Calculated properties

GeTeSe (P2_1/c, #14) was studied in HSE06 hybrid DFT, where its computed smallest direct gap equals 1.65 eV.

AcSi3 (P6_3/mmc, #194) was studied in r2SCAN meta-GGA, where its computed E_gap equals 0.0 eV.

MoWZr (Imma, #74) was studied in r2SCAN, with independent particles, where its k (film, λ = 193 nm) equals 2.99, its film RI at 193 nm equals 1.44 and its thickness giving an optical density (OD) of 3 at a wavelength of 193 nm equals 36 nm.

Within r2SCAN meta-GGA, Cr2CdTe4 (Fd-3m, #227) is found to have a modulus of rigidity (G) of 23 GPa and a Young's modulus E of 60 GPa.

Within Meep, on r2SCAN, CrP2Se6 (R3, #146) is found to have a WGP extinction ratio at 365 nm of 19.5 dB and a wire-grid polarizer transmittance at 365 nm of 71 %.

Within r2SCAN meta-GGA, ZrGe2O6 (P4_2/mnm, #136) is found to have a calculated density of 5.85 g/cc, an energy relative to competing phases of 124 meV/atom and an atomisation energy per atom of 5.74 eV atom⁻¹.

Within r2SCAN meta-GGA, HfNbC2 (R-3m) is found to have a r2SCAN superconducting gap anisotropy on the Fermi surface of 34 %, a r2SCAN superconducting coherence length in the clean limit of 98 nm, a defect-free London length λ_L with the r2SCAN functional of 43 nm, an electron–phonon coupling constant times mean square phonon energy in r2SCAN of 1286 meV² and a logarithmic average phonon frequency ω_log in r2SCAN of 30.8 meV.

Sc3HfN4 (Cmmm) was studied in r2SCAN, from the Fermi surface, where its directionally averaged Drude plasma energy equals 5.23 eV.